Calculated properties

- CaMnO6SrTi in Pmmm: DFT (PBEsol) (remark: doubtful: the cell and its end members may not have kept one structure) formation energy referenced to the P4/mmm phases of Sr2TiMnO6 and Ca2TiMnO6 1.804 meV atom⁻¹